Simulation summary

Q: What does PBEsol give for TlSrCsCl6 in #149 (remark: without LO-TO splitting)?
A: The maximum zone-center phonon frequency (no LO-TO splitting) is 236 cm-1.

Task: estimate the LDA result for ZnBe2MgS4 in #111 ((001) in-plane biaxial strain of +2%) (remark: without LO-TO splitting).
Answer: maximum zone-center phonon frequency (no LO-TO splitting) 551 cm-1

Q: What does MACE-MPA-0 (machine-learned potential) give for Sn4Sr2Te5S in #12 (remark: without LO-TO splitting)?
A: The maximum zone-center phonon frequency (no LO-TO splitting) is 192 cm-1.

Task: estimate the PET-OMat-S (machine-learned potential) result for PdTa2Si2 in #71 (remark: without LO-TO splitting).
Answer: maximum zone-center phonon frequency (no LO-TO splitting) 475 cm-1